First-principles data

crystal & system & method & remark & segregation energy to the free surface, referenced to a substitutional solute in bulk Mo, most favourable site on either fracture surface (negative favours segregation) [eV] \\
\hline
Sn solute at the Σ11 (113)/[1-10] symmetrical tilt grain boundary of bcc Mo & one solute atom per 0.99 nm² & r²SCAN & not checked against measurements & -2.83 \\